Simulation summary

According to Boltzmann equation in PET-MAD, on a structure that the potential relaxed and DFT didn't, PdPt2S6 (space group P-31m, trigonal) (temperature: 300) has an average phonon thermal conductivity at 300 K from Boltzmann transport with an ML potential of 56.94 W m-1 K-1, a lattice thermal conductivity (LTC) along the highest-LTC direction, MLFF-based BTE, 300 K of 83.28 W m-1 K-1, a lowest directional lattice thermal conductivity at 300 K from the Boltzmann transport equation with a machine-learning interatomic potential of 4.28 W m-1 K-1, a ratio of κ_L along the most conductive direction to that along the least conductive at 300 K (Boltzmann transport, ML interatomic potential) of 19.47, a Tr(κ_L)/3 of the isotope-pure crystal at 300 K from the phonon Boltzmann equation with an ML interatomic potential of 60.05 W m-1 K-1 and a mean relative phonon linewidth at 300 K (BTE, machine-learning potential) of 0.2 %.
According to r²SCAN+rVV10, ThOTe (thorium oxide telluride) (space group P4/nmm, tetragonal) has a mass density of 9.58 g/cm^3 and a cohesive energy per atom of 6.86 eV atom⁻¹. In experiments on it, the density is 9.72 g/cm³ (PbFCl type, X-ray density, X-ray diffraction).
According to r²SCAN, K2NaBP2 (space group Ibam, orthorhombic) has a clamped-ion dielectric permittivity ε(∞) of 7.04, a lowest zone-centre optical mode frequency of 84 cm-1 and a top of the phonon spectrum at Γ with the LO–TO correction applied of 607 cm-1.
According to HSE, MgInPS (space group Pmn21, orthorhombic) has a calculated electronic band gap of 1.88 eV.
According to GGA-PBE, CoAlV2O8 (space group Cm) has a ΔH_f of -2.18 eV atom⁻¹.
According to r²SCAN, Sr2CuNS (space group P4/mmm) has a ΔH_f of -1.20 eV atom⁻¹.
At the r²SCAN level, Li2ZrN2 (space group P-3m1) shows a high-frequency dielectric constant ε_∞ (r2SCAN) of 6.81.
At the r²SCAN level, Ca2RuH4 (space group I4/mmm, tetragonal) shows a mean atomic volume of 12.6 Å^3/atom.